First-principles data

1. dissociation of Sc(SH)2⁺ into Sc(SH) and SH⁺ in the gas phase: ωB97M-V//ωB97X-D3(BJ) (remark: not checked against measurements; a ground state's spin is unsure; spin-contaminated) fragmentation energy at 0 K 7.35 eV